At the PBEsol level, BaAu2SnS4 (space group No. 23) shows an electron effective mass m* of 0.40 m_0.

At the LDA level, a free-standing 2D crystal of silicon monophosphide (space group No. 166) (1 layer) shows an EA of 4.38 eV.